Simulation summary

When TaHfSi2 (#11) is calculated with PBE+rVV10L, the DOS within ~0.2 eV of EF is 0.411 states/eV per atom.
We ran r2SCAN+D3(BJ) on CuCdInO3 (#156) and found that its DOS within ~0.2 eV of EF is 0.365 states/eV per atom.